First-principles data

Compound	Space group	Method	Remark	Lattice constant a [Å]	Lattice constant c [Å]	Density [g/cm³]	Mean distance to the nearest neighbour [Å]	Shortest distance between two atoms [Å]	experiment
UIr2Si2	P4/nmm	GGA-PBEsol	not the ground state	4.058	9.807	13.96	2.512	2.333	a = 4.085, c = 9.835 Å (CaBe2Ge2 type)